First-principles data

Within GGA-PBEsol, the (001) surface of rutile VO2 [P42/mnm] (4.2 Å film) is found to have an avg. NN distance rNN of 1.800 Å, a slab thickness d between the centres of the outermost atoms of 2.709 Å and a minimum nearest-neighbour distance of 1.792 Å.
Within r²SCAN+D3(BJ), a freestanding sheet of monoclinic TaWS₄ [Pm] (1 layer thick) is found to have an avg. NN distance rNN of 2.423 Å, a thickness t measured between outermost atomic centres of 3.120 Å, a cell parameter a of 3.260 Å and a cell parameter along the b axis of 5.659 Å.
Within DFT-LDA, the (001) surface of B20 RuGe [P213] (7.2 Å film) is found to have an avg. NN distance rNN of 2.442 Å, a slab thickness d between the centres of the outermost atoms of 5.691 Å and a minimum nearest-neighbour distance of 2.434 Å.
The (110) facet of tetragonal TaTe₄ (tantalum tetratelluride) [P4/mcc] (slab thickness = 18.8 Å) was studied in GGA-PBE, where its avg. NN distance rNN equals 2.866 Å, its slab thickness d between the centres of the outermost atoms equals 18.06 Å and its minimum nearest-neighbour distance equals 2.779 Å.
Within r2SCAN meta-GGA, the (111) facet of cubic CaCl₂ (calcium dichloride) [Fm-3m] (slab thickness = 15.3 Å) is found to have an avg. NN distance rNN of 2.902 Å, a slab thickness d between the centres of the outermost atoms of 13.79 Å and a minimum nearest-neighbour distance of 2.881 Å.
The (001) surface of GeO2 [I41/amd] (4.6 Å film) was studied in GGA-PBEsol, where its avg. NN distance rNN equals 1.908 Å, its slab thickness d between the centres of the outermost atoms equals 3.277 Å and its minimum nearest-neighbour distance equals 1.895 Å.
orthorhombic Au₂S₃ (gold trisulfide) [Fdd2] was studied in GGA-PBEsol (remark: doubtful), where its avg. NN distance rNN equals 2.363 Å and its minimum nearest-neighbour distance equals 2.361 Å.
Within GGA-PBEsol, the orthorhombic ScInAlN₃ (010) surface [Imm2] (slab thickness = 8.9 Å) is found to have an avg. NN distance rNN of 2.121 Å, a slab thickness d between the centres of the outermost atoms of 6.839 Å and a minimum nearest-neighbour distance of 2.061 Å.
The (001) surface of reidite (ZrSiO4) [I41/a] (5.2 Å film) was studied in GGA-PBEsol, where its avg. NN distance rNN equals 1.731 Å, its slab thickness d between the centres of the outermost atoms equals 4.274 Å and its minimum nearest-neighbour distance equals 1.659 Å.
A slab model of the (010) surface of LaYO₃ (lanthanum yttriate) (~8 Å thick, indexed on the ordered crystal's axes, outermost La replaced by Lu) was studied in GGA-PBEsol, where its avg. NN distance rNN equals 2.150 Å, its thickness t measured between outermost atomic centres equals 5.971 Å and its substituent–host nearest-neighbor distance in the film equals 2.096 Å.
Within GGA-PBEsol, the (110) surface of Nb2Cr2CN [P4mm] (8.6 Å film) (remark: doubtful) is found to have an avg. NN distance rNN of 2.014 Å, a slab thickness d between the centres of the outermost atoms of 6.847 Å and a minimum nearest-neighbour distance of 1.931 Å.
Within GGA-PBE, the tetragonal ZrBrCl (100) surface [P4/nmm] (slab thickness = 9.3 Å) is found to have an avg. NN distance rNN of 2.596 Å, a slab thickness d between the centres of the outermost atoms of 8.174 Å and a minimum nearest-neighbour distance of 2.508 Å.
the monoclinic YAl₄N₅ (100) surface [C2/m] (slab thickness = 13.0 Å) was studied in GGA-PBEsol, where its avg. NN distance rNN equals 1.969 Å, its slab thickness d between the centres of the outermost atoms equals 12.55 Å and its minimum nearest-neighbour distance equals 1.846 Å.
The (11-20) surface of InGaAlP3 [P3m1] (8.0 Å film) was studied in GGA-PBE, where its avg. NN distance rNN equals 2.387 Å, its slab thickness d between the centres of the outermost atoms equals 6.835 Å and its minimum nearest-neighbour distance equals 2.336 Å.
Within rVV10, a freestanding sheet of tetragonal PbO (plumbous oxide) [P4/nmm] (N = 4 layers) is found to have an avg. NN distance rNN of 2.362 Å, a thickness t measured between outermost atomic centres of 17.51 Å and an average spacing between adjacent layers of 5.035 Å.
the orthorhombic BaCoMnGe₂ (010) surface [Fdd2] (slab thickness = 10.6 Å) was studied in GGA-PBE (remark: doubtful), where its avg. NN distance rNN equals 2.550 Å, its slab thickness d between the centres of the outermost atoms equals 9.176 Å and its minimum nearest-neighbour distance equals 2.272 Å.